First-principles data

[HSE06] monoclinic Fe₂Ir₂Ni₃ (space group C2/m): theoretical VBM–CBM gap = 0.00 eV
[r2SCAN] triclinic Na₂Mg(SeO₄)₂·2H₂O (space group P1̄): theoretical VBM–CBM gap = 4.60 eV